Computed values

We ran r2SCAN + SOC on holes in GaAl3As4 (P-43m) and found that its Seebeck coefficient at 600 K (doping 1e+18 per cm³) is 603 μV/K, its Seebeck coefficient at 600 K (doping 1e+19 per cm³) is 406 μV/K, its Seebeck coefficient at 600 K (doping 1e+20 per cm³) is 222 μV/K and its Seebeck coefficient at 600 K (doping 1e+21 per cm³) is 92 μV/K.

When electrons in 1T-TiSe2 is calculated with r2SCAN + SOC (remark: The undoped crystal's own electrons and holes change the coefficient by 10 μV/K or more up to 10²¹ per cm³ at 300 K, up to 10²¹ at 600 K and up to 10²¹ at 900 K, and the second set's often at heavier doping and lower temperature too. Those values hang on the overlap, and on giving electrons and holes the same relaxation time. r2SCAN can close a real gap. HSE06 gives these bands no gap), the Seebeck coefficient at 900 K (doping 1e+18 per cm³) is -16 μV/K, the Seebeck coefficient at 900 K (doping 1e+19 per cm³) is -16 μV/K, the Seebeck coefficient at 900 K (doping 1e+20 per cm³) is -21 μV/K and the Seebeck coefficient at 900 K (doping 1e+21 per cm³) is -53 μV/K.

When Ba2Y(CO3)2F3 (Pbcn) is calculated with r2SCAN meta-GGA, the electron Frohlich coupling is 8.98 and the mean longitudinal polar phonon is 46 meV.

When ZnSb2F8 (C2/m) is calculated with r2SCAN and r2SCAN+rVV10, the static dielectric constant is 12.5.

When Rb2Li2SiO4 (P-1) (evaluated at temperature T = 300 K) is calculated with r2SCAN meta-GGA, the lattice thermal conductivity is 1.3 W/(m K), the isotopically pure lattice thermal conductivity is 1.3 W/(m K), the lattice thermal conductivity in 100 nm grains is 1.1 W/(m K), the lattice thermal diffusivity is 0.62 mm²/s, the isochoric heat capacity is 2.16 MJ/(m³ K) and the heat capacity weighted anharmonic linewidth percent of frequency is 3.9.

When the In 3d core level of Ba4In6O13 (Iba2) (reference: indium, in space group 139) is calculated with r2SCAN meta-GGA, the binding energy from the valence band top is 443.57 eV, the binding energy shift is -0.33 eV, the initial state part of the shift is -1.93 eV and the screening part of the shift is 1.59 eV.

We ran r2SCAN+U+rVV10 on Cs2NaVCl6 (Fm-3m) (remark: without LO-TO splitting) and found that its highest zone-center phonon is 309 cm⁻¹.

We ran HSE06 hybrid DFT on Sr5CaAl2O8F2 (Fmm2) and found that its electronic permittivity is 3.10, its refractive index is 1.76, its birefringence is 0.006, its reflectance below the gap is 0.076 and its electronic polarisability is 24.4 Å³ per formula unit.

We ran r2SCAN+U on LiMn4O8 (P212121) (at 600 K) and found that its lattice thermal conductivity (a) is 6.2 W/(m K), its lattice thermal conductivity (b) is 6.2 W/(m K) and its lattice thermal conductivity (c) is 6.3 W/(m K).

We ran HSE06 + SOC on electrons in pyroxene CaZnGe2O6 and found that its highest power factor over relaxation time (300 K) is 2.5 ×10¹⁰ W/(m K² s), its highest power factor over relaxation time (600 K) is 6.9 ×10¹⁰ W/(m K² s) and its highest power factor over relaxation time (900 K) is 12 ×10¹⁰ W/(m K² s).

We ran r2SCAN meta-GGA on Sr2ScAlS5 (Cmc21) (evaluated at temperature T = 600 K) and found that its frequency below which heat is carried in 100 nm grains (50%) is 64 cm-1 and its frequency below which heat is carried in 100 nm grains (90%) is 220 cm-1.

We ran r2SCAN meta-GGA on BaLaCuS3 (Pnma) (evaluated at temperature T = 300 K) and found that its frequency below which heat is carried (50%) is 42 cm-1 and its frequency below which heat is carried (90%) is 95 cm-1.

When Ga3AlO6 (P-1) is calculated with r2SCAN meta-GGA, the strongest Raman line is 780 cm-1, the strongest Raman line percent of area is 27, the strongest Raman line efficiency is 38 ×10⁻⁹ per cm per sr, the total Raman efficiency is 140 ×10⁻⁹ per cm per sr and the mean electronic permittivity is 3.55.

When K8SnSb4 (Fd-3m) is calculated with r2SCAN+rVV10, the rms displacement along one axis at 0 K (K) is 0.069 Å, the rms displacement along one axis at 0 K (Sn) is 0.041 Å and the rms displacement along one axis at 0 K (Sb) is 0.045 Å.

We ran r2SCAN meta-GGA on GaSnIrS2 (Cm) and found that its strongest infrared line is 200 cm-1, its strongest infrared line's intensity is 422 km/mol, its total infrared intensity is 1361 km/mol and its highest polar longitudinal frequency is 360 cm-1.

We ran r2SCAN meta-GGA on griceite (LiF) and found that its highest polar longitudinal frequency is 659 cm-1. Experiment gives it a zone-centre LO phonon of 659 cm⁻¹ (NaCl type).